According to transition-state theory on rev-vdW-DF2//r²SCAN+rVV10 (no better than guessing on published processes), the initial uptake of HfCl4 after the inhibitor butylamine (100 Pa; a layer with a one-molecule gap in each cell wherever it stays) on bare Ru(0001) versus amorphous HfO2 with 6.7 OH per nm² (precursor at 10 Pa) (remark: this method missed its lab check on sticking probabilities; first steps on ideal surfaces, not a film's selectivity; one patch of a glass that a learned potential made; this approach missed its lab check on selectivity; uptake on Ru(0001) may be too high) has a lg of the substrate-to-substrate uptake rate ratio, Ru(0001) divided by HfO2, T = 150 °C of 0.0.